Simulation summary

r2SCAN run on Y6Pd4MgGa [I4/mmm] finished: K0 = 74 GPa
PBEsol run on Cd3Hg2S3Se2 [C2] finished: K0 = 57 GPa
PET-OMAD-S (machine-learned potential) run on NbMo [Pm-3m] finished: K0 = 201 GPa
r2SCAN+D3(BJ) run on InSe2 [C2/m, monoclinic] finished: K0 = 33 GPa
rVV10 run on Ac2Br2Si [P-3m1, trigonal] finished: K0 = 28 GPa
MACE-MPA-0 (machine-learned potential) run on MgNi2Si2Y [P-3m1, trigonal] finished: K0 = 104 GPa
MEAM (force field) run on CrFe5Ni6 [C2/m, monoclinic] finished: K0 = 182 GPa
PET-OMat-S (machine-learned potential) run on Co4Mn [I4/m, tetragonal] finished: K0 = 94 GPa